Within ωB97X-D3(BJ), gaseous AsH(OiPr)2⁺ (doublet, cation of: diisopropoxyarsine) is found to have an As–H interatomic distance (central atom to ligand) of 1.523 Å, a minimum center–ligand bond length r(As–O) of 1.697 Å, a longest As–O distance from the central atom to a ligand of 1.714 Å, a smallest H–As–O bond angle of 101 °, a largest hydrogen–arsenic–oxygen bond angle of 109 ° and an O–As–O angle of 105 °.